We ran PBEsol on the band of the Si-O stretch of OH bonded to Hf and Si (one mode per cell) at the reacting site after the step Hf-O-H* + AlMe3 → Hf-O-AlMe2* + CH4 (earlier: HfCl4 binds at O-H and loses Cl as HCl, then H2O replaces the grafted group's Cl with OH, releasing HCl (three times)) on α-cristobalite SiO2(101) with 4.9 single silanols per nm² (1.6 nm² cell) (remark: such values missed their lab check in r2SCAN+rVV10; the product may have lower forms) and found that its wave number (harmonic) is 804 1/cm.